First-principles data

At the r2SCAN level, r-BN shows an energy of formation of -1.4 eV/atom. Experiment gives it a formation enthalpy of -247.6 kJ/mol (r-BN (rhombohedral), 298 K, derived from measured w-BN to r-BN transformation enthalpy, transformation enthalpy calorimetry). At the r2SCAN+rVV10 level, trigonal In$_2$MgTe$_3$ (No. 156) shows a density of 4.98 g/cm³, an energy above competing phases of 89 meV/atom and a cohesive energy of 2.98 eV/atom. According to r2SCAN+rVV10, tetragonal ThSbSe (No. 129) has a net moment of 0.0 μB/atom. According to r2SCAN+U, rhombohedral CoZnLa$_2$O$_6$ (No. 148) has a volume of 12 Å³/atom. According to r2SCAN, tetragonal Au$_2$Pt (No. 139) has a volume of 17 Å³/atom. According to r2SCAN, cubic BiAgLi$_2$ (No. 225) has an energy of formation of -0.4 eV/atom. At the r2SCAN level, rhombohedral SnLiBr$_3$ (No. 161) shows a static permittivity of 13. At the r2SCAN level, tetragonal Al$_2$Au$_2$Y (No. 139) shows an energy of formation of -0.8 eV/atom. At the r2SCAN level, orthorhombic UBaNa$_2$OS$_4$ (No. 71) shows a volume of 24 Å³/atom. At the r2SCAN+rVV10 level, rhombohedral SnPb$_2$GeTe$_4$ (No. 166) shows an energy of formation of -0.3 eV/atom. According to HSE06, of the electrons alone, at long wavelengths, orthorhombic Ta$_2$O$_3$F$_4$ (No. 63) has a birefringence of 0.122 and a refractive index of 1.712. At the isotropic Eliashberg theory in r2SCAN level, hexagonal AlRe$_3$Th$_2$ (No. 194) shows a superconducting temperature by isotropic Eliashberg theory of 2.7 K.